Simulation summary

formula; space group; functional; formation energy per atom [eV/atom]
orthorhombic Mn₂Fe₅Ni; Amm2; PET-OMat-S (machine-learned potential); 0.08